Calculated properties

ScAuO2 (R-3m), at 10 GPa by SevenNet-l3i5 (machine-learned potential) -> elastic constant C44 10.26 GPa, Poisson's ratio (Hill average) 0.415